Calculated properties

| crystal | system | theory | remark | activation barrier from the adsorbed reactant [eV] |
|---|---|---|---|---|
| the reaction H2O2* → OOH* + H* on Rh(111) precovered with 1.9 acac per nm² | 1.57 nm² cell, acac: acetylacetonate | RPBE//rev-vdW-DF2 | an adsorbed state may be short-lived; only an estimate, as no saddle converged; a reactant or product has no intact minimum; further bonds break past the saddle | 0.82 |